Computed values

| formula | space group | system | functional | remark | result |
|---|---|---|---|---|---|
| MgPt8 | #139 | - | DFT-HSE06 | - | density of states N(E) averaged over approximately E_F ± 0.2 eV 0.696 states/eV per atom |
| BaPt3 | R-3m | (10-10) surface, 6.6 Å film | HSE12s | - | density of states N(E) averaged over approximately E_F ± 0.2 eV 0.425 states/eV per atom |
| KAuC2 | P4/mmm | (110) surface, 9.0 Å film | HSE12 | doubtful: it includes the strain energy of another functional's geometry | surface energy γ 0.14 J/m² |
| Sr2RuCoO6 | C2/m | neutral Co vacancy, 40-atom cell | DFT-PBEsol | - | density of states N(E) averaged over approximately E_F ± 0.4 eV 0.626 states/eV per atom |